First-principles data

Calculations on C on N's site next to O on N's site in BN (space group F-43m) (charge +1, spin 1/2, about C1 symmetry, nucleus: B with 3 N at 1.53 to 1.54 Å and 1 C at 1.72 Å, 1.72 Å from the atom with the most spin) with r²SCAN on HSE06 geometries yield a nuclear quadrupole coupling constant of ¹¹B of 0.75 MHz and an atomic spin population (Voronoi partitioning) of 0.113 electrons.